DFT results

DFT-r2SCAN predicts that an O atom (bonded to 2 Ga and 1 Zn; 2.67 Å from the defect) at an O vacancy (charge +2; the missing O was bonded to 1 Ga and 2 Zn; nearest metals Zn at 2.3 Å, Zn at 3.0 Å, Ga at 3.4 Å, Zn at 3.5 Å and Ga at 3.6 Å) in amorphous InGaZnO4 (remark: not checked against measurements; a learned potential made the glass; includes a lasting rearrangement of the glass; without the cell's charged background, about 0.2 eV higher per unit of positive charge; with the core hole its sign may differ) has an O 1s binding energy shift in the initial-state approximation, relative to the O mean in the pristine film of 0.38 eV and an initial-state chemical shift of the O 1s XPS binding energy from the same atom's defect-free value of 0.01 eV.